Computed values

bcc W Σ9(114)[1-10] STGB (interstitial B at the boundary), 0 K tensile test normal to the GB at fixed cross section, one B solute per 0.21 nm² of GB, bicrystal model with 34 sites, 4.5 Å smallest width and 13 Å GB spacing, elongation relative to the clean bicrystal, tension positive | DFT (PBEsol) | normal stress under 18% tensile strain: 45.1 GPa | normal stress under 21% tensile strain: 47.3 GPa